Simulation summary

- ZnCdBeS₃ (Cm): DFT-r2SCAN average Be-site bond length (4 nearest neighbors) 2.149 Å
- Be₃PbTeSSe₂ (Cm): DFT-r2SCAN average Be-site bond length (4 nearest neighbors) 2.353 Å
- Cd₂BeTe₃ (Cc): DFT-PBEsol average Be-site bond length (4 nearest neighbors) 2.451 Å
- Zn₃BeSe₄ (Pm): DFT-r2SCAN average Be-site bond length (4 nearest neighbors) 2.288 Å